Simulation summary

crystal	symmetry	case	method	remark	result
amorphous SiO2 with 4.1 F per nm²	-	etch step (*O)SiF3 + HF(g) → *OH + SiF4(g) (HF breaking the last Si-O back bond; once the site has reacted with 2 HF), at the Si that starts bonded to F at 1.56, F at 1.57, F at 1.57 and O at 1.60 Å, whose 1.60 Å bond breaks, 1.45 nm² cell	HSE06-D3(BJ)//r2SCAN+rVV10 with a CCSD(T) cluster correction	not checked against measurements; one patch of a glass that a learned potential made; one site of one small amorphous model; the surface is metastable, as it has a lower form	adsorption energy before reaction (negative if bound) -0.34 eV; reaction energy (from the separated reactants to the separated products) 0.02 eV; reaction energy (from the separated reactants to the adsorbed products, before desorption) -0.32 eV; desorption energy of the gaseous product 0.34 eV
amorphous HfO₂ film on amorphous Al₂O₃	-	O atom (bonded to 4 Hf at 2.11 to 2.83 Å; 4.6 Å from the defect's centre; 5.9 Å into the amorphous HfO2 from the interface) at an O vacancy (charge +2; 5.1 Å into the amorphous HfO2 from the interface) in a stack	HSE06 ΔSCF	atoms' shifts narrowly missed their lab check; one small model of the interface; includes a wider rearrangement of the stack	core-level O 1s binding-energy shift (relative to the same atom without the defect) 0.37 eV
theta-aluminum(III) oxide	C2/m, No. 12	Ga_Al-Hᵢ associate, charge 0, spin 1/2, on the Al site with 4 O at a mean 1.77 Å, about C1 symmetry, nucleus: Ga with 4 O at 1.83 to 1.89 Å and 1 H at 1.97 Å, part of the defect, 1.97 Å from the atom with the most spin	hybrid DFT (HSE06)	this charge is never the stable one; the isotropic part lacks core polarization	principal ⁶⁹Ga hyperfine value (smallest in size) 5.58 MHz; principal ⁶⁹Ga hyperfine value (middle in size) 7.97 MHz; principal ⁶⁹Ga hyperfine value (largest in size) 68.0 MHz
Si(100)-(2×1):H,OH with one of each on every dimer and all OH along the same edge of the row	-	Ti atom (in C4H12O4Ti; bonded to 4 O, and to O of the surface) of reacted Ti(OMe)4 (turned into C4H13O5Ti (with OH from the slab, on Si)), at a coverage of 0.85/nm²	PBEsol ΔSCF on r2SCAN+rVV10 geometries	its lab check passed, but had no case like this; the surface is metastable, as it has a lower form; its calibration, in a metal, may not carry over; other products may be lower; less sure, as electrons probably drifted into a level that the hole pulls down; less sure for a transition metal in a compound	core-level Ti 2p3/2 binding energy (from the vacuum level of the adsorbate-free surface, calibrated to one measured line) 461.17 eV
Ge(110):F (1 F per top Ge)	-	etch step (*Ge)(*GeF)GeF2 + HF(g) → (*Ge)GeF3 + *GeHF (HF breaking the Ge-Ge chain bond; once the site has reacted with 1 F2), 1.36 nm² slab model	r2SCAN+rVV10	-	Ge-F distance at the transition state (a bond that the reaction forms) 2.02 Å; Ge-H distance at the transition state (a bond that the reaction forms) 2.09 Å; F-H distance at the transition state (a bond that the reaction breaks) 1.01 Å; Ge-Ge distance at the transition state (a bond that the reaction breaks) 3.35 Å
the reaction Mo(C6H6)2* + O* → Mo(C6H6)* + cyclo[CH(O)CHCHCHCHCH]* on Mo(110)	-	-	harmonic transition-state theory on RPBE//rev-vdW-DF2	an adsorbate's ring lies on the surface, and has nearly left its metal; the path may rise further; only an estimate, as no saddle converged	log10 of the backward rate constant in s⁻¹ (300 °C, per site at unit coverages) -1.4
gas-phase dissociation Ge(OH)(iPr-amd) → Ge(OH) + iPr-amd	-	iPr-amd: N,N'-diisopropylacetamidinato	ωB97M-V//ωB97X-D3(BJ)	not checked against measurements	bond dissociation energy at 0 K 3.71 eV
HCOOH adsorbed on bare monoclinic HfO2(001)	-	coverage 0.95 per nm², intact	r2SCAN+rVV10	the surface is metastable, as it has a lower form; at best metastable, as a reacted form is lower in r2SCAN+rVV10; a bond of the surface opens	net Bader charge on the adsorbate -0.12 e; vacuum level shift on adsorption -0.13 eV
β-trisilicon tetranitride	-	Oᵢ-Oᵢ associate, overall spin moment 1 μB when the defect charge is -1, 0 μB when it is -2	r2SCAN + one-dimensional multiphonon theory with HSE06 coupling	such values missed their lab check badly, and real capture can be far faster	direct multiphonon capture cross-section at 300 K (electron capture at charge -1) 4.8e-23 cm²
LiNbO3-type lithium metatantalate	-	Nb_Ta defect	r2SCAN with HSE06 band edges	less sure for a partly filled d or f shell; the host's gap is unsure	transition level above valence band (0/-1) 4.87 eV; transition level below conduction band (0/-1) 0.56 eV
the reaction Co(Me-amd)2* → Co(CH3NC(CH2)NCH3)(Me-amd)* + H* on Si-terminated CoSi2(111) precovered with 6.1 I per nm²	-	1.49 nm² cell, Me-amd: N,N'-dimethylacetamidinate	optB88-vdW//rev-vdW-DF2	the same calculation in rev-vdW-DF2 missed its lab check on clean surfaces' barriers; the surface itself rearranges; the search may have missed a lower arrangement of the layer	energy of the transition state relative to the gas-phase reactant 0.67 eV
diffusion of the interstitial Cu along the Σ11 (113)[1-10] symmetric tilt grain boundary in rock-salt TiN	-	-	DFT (r2SCAN)	not checked against measurements	migration barrier (along [1-10]) 0.83 eV
perovskite (SrTiO₃)_8 containing 1 Sr-site Na and 1 Ti-site Nb	-	one quasirandom supercell, relaxed to zero stress, Cm, pseudocubic axes chosen so that a ≤ b ≤ c	DFT (LDA)	not checked against measurements; omits the quantum motion that keeps real SrTiO3 non-polar; includes local shifts around the defects	mean polar displacement of Ti along a 0.045 Å; mean polar displacement of Ti along b 0.046 Å; mean polar displacement of Ti along c 0.046 Å
diffusion of the pair of substitutional S and a vacancy on Si sites along the coincidence interface of tetragonal MoSi2(110) with Ru(0001)	-	7:19 lattice match, 4.2° rotation, strains of 1.6% and 1.3% in Ru	DFT (r2SCAN)	this method missed its lab check; an idealized interface	segregation energy from the same defect in bulk MoSi2 (negative if bound) -1.00 eV
third transition state in the aqueous cleavage of the Si-Si bond of Si(OH)2-Si on an edge of a ten-atom cage cut from silicon and capped with H, as on a (100) face (a cluster model of silicon) by OH⁻ with N(CH3)4⁺	-	3 further explicit waters, etchant at 1 mol/L, its parts already together, associative path; at this point: H transfer	ωB97M-V/SMD//B3LYP-D4	-	intrinsic atomic orbital charge on the central Si 1.57 e; intrinsic atomic orbital charge on the leaving Si -0.18 e
splitting of CH₃N(CH₂)CH₂CH₂N(CH₃)CH₃* into CH₃N(CH₃)CH₂CH₂NCH₃* and CH₂* on the NiAl(100) surface with aluminum as the outermost layer	-	-	r2SCAN+rVV10//rev-vdW-DF2	not checked against measurements	reaction energy (each species adsorbed separately) -1.17 eV
zircon-type hafnium(IV) silicate	-	Co_Hf defect, charge -1, spin 2, about C2v symmetry, nucleus: O with 1 Si at 1.59 Å and 1 Hf at 2.01 Å, 2.64 Å from the atom with the most spin, mean of 2 alike	hybrid DFT (HSE06)	-	principal ¹⁷O hyperfine value (smallest in size) 0.20 MHz; principal ¹⁷O hyperfine value (middle in size) 0.22 MHz; principal ¹⁷O hyperfine value (largest in size) -3.45 MHz; core-polarization part of the isotropic ¹⁷O hyperfine coupling 0.60 MHz
wurtzite ZnO	P63mc	Co on Zn's site, neutral, 3 unpaired electrons, 1e20 defects/cm³	r2SCAN + T-matrix and Boltzmann transport	this method missed its lab check; leaves out scattering by the defect's spin or reorientation; the change in the bonds probably reaches beyond the atoms calculated	mean phonon-defect scattering rate from the force-constant change alone (1.5 THz) 0.071 ns⁻¹; mean phonon-defect scattering rate from the force-constant change alone (2 THz) 0.20 ns⁻¹; mean phonon-defect scattering rate from the force-constant change alone (3 THz) 1.3 ns⁻¹; mean phonon-defect scattering rate from the force-constant change alone (4 THz) 1.2 ns⁻¹
the reaction Al(C2H5)3* → Al(C2H5)2* + C2H5* on Al-terminated Al3Ta(110) precovered with 7.2 CH3 per nm²	-	1.4 nm² cell	harmonic transition-state theory on RPBE//rev-vdW-DF2	the layer has a lower arrangement that the search missed; only an estimate, as no saddle converged; may be too fast, as any rise to the separated fragments isn't counted	log10 of the reaction probability per collision from the gas (300 °C, if the layer doesn't block it) -38.2
a Si vacancy near the interface of SiO2 on Si(001) (model 3)	-	0.5 Å into the Si from interface 1, at a site bonded to 4 Si	TASK	one site in one model; includes a wider rearrangement of the stack; its rebonding leaves an atom further out short of a bond; the same calculation in HSE06 missed its lab check	effective correlation energy U (charge -1) -0.24 eV
niobium disilicide	P6₂22, No. 180	diffusion of interstitial phosphorus, kick-out path with P replacing lattice Si, slowest axis, lying in the (001) plane	RPBE + harmonic transition-state theory on rescaled r2SCAN geometries and vibrations	not checked against measurements; one saddle of the network is mostly a move of host atoms, with an assumed prefactor; most of the impurity would be trapped at vacancies, so a measured diffusivity would be lower	log10 of the diffusivity in m²/s (100 °C) -16.3; log10 of the diffusivity in m²/s (400 °C) -11.8; log10 of the diffusivity in m²/s (800 °C) -9.8; activation energy of diffusion (Arrhenius slope at 400 °C) 0.74 eV; log10 of the diffusion prefactor D0 in m²/s (400 °C) -6.3
oxygen vacancy near the a-ZrO₂/a-Al₂O₃ interface	-	at a depth of 0.1 Å in amorphous Al₂O₃ from interface 1	HISS	one site in one model; a metastable level in HSE06; the same calculation in HSE06 missed its lab check	transition level above valence band of amorphous ZrO2 (+1/0) 4.16 eV
H₂* → 2 H* on aluminum/cobalt-terminated CoAl(110) precovered with 3.3 N(CH₃)₂* per square nanometre	-	lateral cell area: 0.91 nm²	r2SCAN+rVV10//rev-vdW-DF2	the same calculation in rev-vdW-DF2 missed its lab check on clean surfaces' barriers; the saddle is mainly another motion than the bond's breaking; the slab's lower magnetic state isn't used; the clean surface's value is doubtful	energy of the transition state less that on the clean surface, both relative to the gas 0.00 eV
pristine Al(111)	-	C atom (bonded to F and 2 C; one of 2 alike) of intact adsorbed hexafluorobutadiene, at a coverage of 0.91/nm²	r2SCAN ΔSCF on r2SCAN+rVV10 geometries	its lab check passed, but had no case like this; at best metastable, as a reacted form is lower	core-level C 1s binding energy (from the Fermi level, calibrated to one measured line) 286.28 eV